DFT results

Sc$_3$Hf$_2$Sb$_3$ in P6$_3$/mcm, (10$\bar{1}$0) facet by r²SCAN → electron work function 3.4 eV
V$_2$FeSi in Ama2, (110) facet by r²SCAN → electron work function 4.2 eV